{"compound": "Ge(001)-(2×1)-H surface", "system": "neutral Al atom on Ge's site, 1.28 nm² surface cell", "method": "r2SCAN+rVV10", "average bond length between an Al atom in the sixth atomic layer and its host neighbors [Å]": 2.45, "mean bond length of Al to its host neighbors in the ninth layer [Å]": 2.45, "mean Al–host bond length at a top-layer site stripped of its H [Å]": 2.44}